First-principles data

HISS run on interstitial H near the interface of amorphous Al2O3 on ZnO(11-20), 1.9 Å into the amorphous Al2O3 from interface 1, bonded to 1 O at charge +1, bonded to 1 Al at charge -1 (remark: one site in one model; shallow levels aren't counted) finished: charge state with the lowest formation energy at every Fermi level in the ZnO gap = 1 e